Computed values

HSE06 run on PdAuIn2 (Immm, orthorhombic) finished: volume = 18.7 Å3/atom
PBEsol run on Mg2NiSi (P63/mmc, hexagonal) finished: volume = 15.5 Å3/atom
r2SCAN run on Sc6InN7 (Immm, orthorhombic) finished: effective mass of electrons = 0.30 m0
LDA run on Rb2SnBrI3 (Immm, orthorhombic) finished: effective mass of electrons = 0.10 m0